1. monoclinic BaCl$_{8}$H$_{2}$Mn (space group C2/m): r²SCAN+U+rVV10 shifted to the HSE06 gap refractive index in the long-wavelength limit 1.97, electronic dielectric constant 3.90, refractive index n (λ = 589 nm) 2.19, long-wavelength birefringence 0.113, 589 nm birefringence 0.158, direct absorption onset at α = 1 μm⁻¹ 2.09 eV
2. Er2O2CN2 (space group P-3m1, No. 164): r²SCAN shifted to the HSE06 gap refractive index in the long-wavelength limit 1.95, electronic dielectric constant 3.79, refractive index n (λ = 589 nm) 1.98, long-wavelength birefringence 0.332, 589 nm birefringence 0.362, Abbe number 39